## MgPd₆Ga₈ (#148), (0001) face, d_slab = 10.3 Å
MS-PBEl results
remark: doubtful
density of states within about 0.2 eV of the Fermi level: 0.300 states/eV per atom

## Ti2InN (P63/mmc), (10-10) surface, 10.6 Å film
GGA-PBEsol results
density of states within about 0.2 eV of the Fermi level: 0.904 states/eV per atom

## NbMo5 (C2/m), (010) surface, 8.9 Å film
r2SCAN+SOC results
remark: doubtful
density of states within about 0.2 eV of the Fermi level: 0.704 states/eV per atom

## TiNi₂Cu (#123), (110) face, d_slab = 10.7 Å
HSE12 results
density of states within about 0.2 eV of the Fermi level: 0.279 states/eV per atom

## L10 CoNi, (110) face, d_slab = 10.3 Å
TM results
density of states within about 0.2 eV of the Fermi level: 0.964 states/eV per atom
spin polarisation near the Fermi level: -69.75 %
largest spin moment on one atom: 1.999 μB

## Sr₃PtGa₃Ge₂ (#189), (101̄0) face, d_slab = 6.2 Å
HSE results
density of states within about 0.2 eV of the Fermi level: 0.789 states/eV per atom

## MnIr₂Ni₆ (#2), (010) face, d_slab = 8.5 Å
GGA-PBEsol results
remark: not the ground state; doubtful: the cell isn't fully relaxed
density of states within about 0.2 eV of the Fermi level: 1.651 states/eV per atom
spin polarisation near the Fermi level: 19.18 %
largest spin moment on one atom: 2.707 μB

## Pt₅P₂ (#15), (001) face, d_slab = 3.7 Å
HSE results
remark: doubtful
density of states within about 0.2 eV of the Fermi level: 0.356 states/eV per atom

## Nb₂MoCo (#123)
r²SCAN results
density of states within about 0.2 eV of the Fermi level: 0.543 states/eV per atom
mean Fermi velocity: 4.122 10⁵ m/s
spin polarisation near the Fermi level: 51.49 %
largest spin moment on one atom: 1.520 μB

## Ca₃InGa, film, in (001) orientation,, thickness ≈ 8 Å, indexed as {110} in the underlying tetragonal cell, Y substituted for the outermost Ca
HISS results
remark: doubtful
density of states within about 0.2 eV of the Fermi level: 0.742 states/eV per atom

## VAu (#11), (100) face, d_slab = 10.9 Å
GGA-PBEsol results
density of states within about 0.2 eV of the Fermi level: 0.832 states/eV per atom

## Sr₂RuGa₃ (#194), (101̄0) face, d_slab = 9.9 Å
r²SCAN results
density of states within about 0.2 eV of the Fermi level: 0.584 states/eV per atom

## V₇Ge (#139), (100) face, d_slab = 6.3 Å
GGA-PBEsol results
density of states within about 0.2 eV of the Fermi level: 1.581 states/eV per atom

## CaY2Au3 (P4/mmm), (101) surface, 10.1 Å film
WC results
density of states within about 0.2 eV of the Fermi level: 0.771 states/eV per atom

## CaRhNiSi₂ (#119), (100) face, d_slab = 7.9 Å
MS-B86bl results
density of states within about 0.2 eV of the Fermi level: 0.646 states/eV per atom

## Fe₂PtPdNi₂ (#123), (110) face, d_slab = 11.1 Å
r2SCAN+rVV10 results
density of states within about 0.2 eV of the Fermi level: 0.819 states/eV per atom
largest spin moment on one atom: 3.345 μB

## Y₂CrMoCSi₂ (#8), (010) face, d_slab = 5.6 Å
r²SCAN results
remark: doubtful
density of states within about 0.2 eV of the Fermi level: 0.454 states/eV per atom
spin polarisation near the Fermi level: 6.44 %
largest spin moment on one atom: 2.718 μB

## MgRu₂Sn₂ (#127), (100) face, d_slab = 7.4 Å
r2SCAN+SOC results
density of states within about 0.2 eV of the Fermi level: 0.997 states/eV per atom

## NbSn₂S₆ (#162), freestanding sheet, 3-layer
DFT-LDA results
density of states within about 0.2 eV of the Fermi level: 0.218 states/eV per atom

## TiTe2 (R-3m), sheet, 1 layer
DFT-LDA results
density of states within about 0.2 eV of the Fermi level: 0.483 states/eV per atom

## Fe₂Ge, film, in (101̄0) orientation,, ~11 Å thick, outermost Fe replaced by Pt
HSE results
density of states within about 0.2 eV of the Fermi level: 0.342 states/eV per atom
spin polarisation near the Fermi level: -8.88 %
largest spin moment on one atom: 3.133 μB

## Au2SnBi, (001) film, about 8 Å thick ({10-10} on the underlying hexagonal axes), with Sb for the outermost Bi
LDA (VWN) results
density of states within about 0.2 eV of the Fermi level: 0.463 states/eV per atom

## HfAgZn, film, in (112̄0) orientation,, ~9 Å thick, outermost Ag replaced by Au
HSE results
density of states within about 0.2 eV of the Fermi level: 0.710 states/eV per atom

## MnRh₂Ga (#225)
N12 results
density of states within about 0.2 eV of the Fermi level: 0.639 states/eV per atom
mean Fermi velocity: 2.128 10⁵ m/s
spin polarisation near the Fermi level: 85.27 %
largest spin moment on one atom: 3.316 μB